Simulation summary

| compound | symmetry | system | theory | average outward movement of the atoms coordinating the defect site [angstrom] | largest atomic shift in the host crystal [angstrom] |
|---|---|---|---|---|---|
| hexagonal Mg14MnBi intermetallic | P-6m2 | neutral Mn-on-Mg antisite (Mn_Mg) (next to 12 Mg), 32-atom simulation cell | r²SCAN | -0.048 | 0.111 |
| tetragonal niobium ruthenium boride Nb3Ru5B2 | P4/mbm | neutral missing B atom (v_B), 40-atom simulation cell | r²SCAN | -0.003 | 0.075 |
| monoclinic CuSnSbSe3 | P2_1/m | neutral missing Sb atom (v_Sb), 24-atom simulation cell | r²SCAN | 0.096 | 0.926 |
| tetragonal rubidium vanadium fluoride Rb2VF4 | I4/mmm | neutral missing Rb atom (Va_Rb), 28-atom simulation cell | r²SCAN | 0.097 | 0.165 |
| ThPtAl | P31m | neutral Pt vacancy (9-fold site), 54-atom cell | r²SCAN | -0.004 | 0.071 |
| triclinic In5AlAs4Sb2 | P1 | neutral missing As atom (v_As) (site 4 of 4), 24-atom simulation cell | r²SCAN | -0.160 | 0.677 |
| rhombohedral Mg3Zn4S2Se5 | R3m | neutral missing Mg atom (v_Mg) (next to 1 S and 3 Se), 42-atom simulation cell | r²SCAN | -0.092 | 0.133 |
| tetragonal Ca2HfPt4Ga3 intermetallic | P-4m2 | neutral missing Pt atom (v_Pt) (site 2 of 3), 30-atom simulation cell | r²SCAN | -0.165 | 0.169 |
| monoclinic Li2SnGeS4 | Cm | neutral missing Ge atom (v_Ge), 32-atom simulation cell | HSE | 0.116 | 1.169 |
| monoclinic Fe3Pt4PdNi4 intermetallic | Pm | neutral missing Ni atom (v_Ni) (next to 4 Fe, 4 Ni, 2 Pd and 2 Pt), 24-atom simulation cell | GGA-PBEsol | -0.010 | 0.082 |
| trigonal W2V2S5Te3 | P3m1 | neutral missing Te atom (Va_Te) (site 2 of 3), 36-atom simulation cell | rVV10 | -0.198 | 0.231 |
| tetragonal lithium thallium aluminum selenide Li2TlAlSe4 | I-4 | neutral missing Tl atom (v_Tl), 40-atom simulation cell | r²SCAN | -0.505 | 0.984 |